Within DFT-PBEsol, ScZrZnCd (I4/mmm, #139) (with the lattice vectors of YZrZnCd) is found to have a DOS within ~0.2 eV of E_F of 1.111 states/eV per atom.
L12 PtPd3 (Pm-3m) was studied in DFT (LDA), where its DOS within ~0.2 eV of E_F equals 1.862 states/eV per atom and its ⟨v_F⟩ equals 2.924 10⁵ m/s.
MoRu2Si (P4/mmm, #123) was studied in WC, where its DOS within ~0.2 eV of E_F equals 0.604 states/eV per atom and its ⟨v_F⟩ equals 5.138 10⁵ m/s.
CaAgO2 (P4/mmm) (on the lattice of SrAgO2) was studied in DFT-HSE06, where its DOS within ~0.2 eV of E_F equals 0.129 states/eV per atom.
LiRh2NiC (P4/mmm) (on the lattice of MgRh2NiC) was studied in rev-vdW-DF2, where its DOS within ~0.2 eV of E_F equals 0.881 states/eV per atom and its highest spin moment of any atom equals 0.000 Bohr magnetons.
TiAgNiAl (F-43m, #216) was studied in DFT-HSE06, where its DOS within ~0.2 eV of E_F equals 0.368 states/eV per atom and its ⟨v_F⟩ equals 4.787 10⁵ m/s.
PdAu2Zn2 (R-3m, #166) was studied in HLE17, where its DOS within ~0.2 eV of E_F equals 0.244 states/eV per atom.
Al4Sb3Se (Pmm2) was studied in r2SCAN-L, where its DOS within ~0.2 eV of E_F equals 0.266 states/eV per atom.